DFT results

| Compound | Symmetry | Case | Theory | Polarised reflectance contrast ΔR at 350 nm [points] |
|---|---|---|---|---|
| LiCaAg | Pnma | wavelength: 350, thickness: 10 | PBEsol | 10 |